{"formula": "ZnAu4Cu2", "sg": "I4/mmm", "xc": "r²SCAN", "average interband contribution to Im(ε) in the 800–2500 nm range": 32}
{"formula": "Bi2Rb", "sg": "Fd-3m", "xc": "r2SCAN+rVV10", "average interband contribution to Im(ε) in the 800–2500 nm range": 34}
{"formula": "AlAu2BaGe", "sg": "P4/nmm", "xc": "r²SCAN", "average interband contribution to Im(ε) in the 800–2500 nm range": 25}
{"formula": "Zr3Hf3GeSb2", "sg": "P-62m", "xc": "r²SCAN", "average interband contribution to Im(ε) in the 800–2500 nm range": 34}
{"formula": "Sn2Pt7YP2", "sg": "I4/mmm", "xc": "r²SCAN", "average interband contribution to Im(ε) in the 800–2500 nm range": 39}
{"formula": "AuPd4Te", "sg": "Cmmm", "xc": "r²SCAN", "average interband contribution to Im(ε) in the 800–2500 nm range": 40}
{"formula": "PdCu5Au6", "sg": "Cmmm", "xc": "r²SCAN", "average interband contribution to Im(ε) in the 800–2500 nm range": 18}
{"formula": "Ag4SiTe5", "sg": "I4", "xc": "r2SCAN+rVV10", "average interband contribution to Im(ε) in the 800–2500 nm range": 33}
{"formula": "Cu4MgSb2", "sg": "P4_2/mnm", "xc": "r²SCAN", "average interband contribution to Im(ε) in the 800–2500 nm range": 23}
{"formula": "AuNiSr2P2", "sg": "P-6m2", "xc": "r²SCAN", "average interband contribution to Im(ε) in the 800–2500 nm range": 12}
{"formula": "Zr2PdTe4", "sg": "C2/m", "xc": "r2SCAN+rVV10", "average interband contribution to Im(ε) in the 800–2500 nm range": 26}
{"formula": "Sn2AuBa", "sg": "Cmcm", "xc": "r²SCAN", "average interband contribution to Im(ε) in the 800–2500 nm range": 24}